Simulation summary

SCAN gives ordered CoAl1.5Ga0.5 in No. 224 (remark: doubtful: it includes the strain energy of another functional's geometry) a CoAl2–CoGa2 mixing energy (Fm-3m endmembers as reference) of -14.09 meV per atom. SCAN predicts that ordered CoAl0.75Ga1.25 in No. 215 (remark: doubtful: it includes the strain energy of another functional's geometry) has a CoAl2–CoGa2 mixing energy (Fm-3m endmembers as reference) of -20.28 meV per atom. WC gives ordered CoAl0.5Ga1.5 in No. 224 (remark: doubtful: it includes the strain energy of another functional's geometry) a CoAl2–CoGa2 mixing energy (Fm-3m endmembers as reference) of -2.275 meV per atom.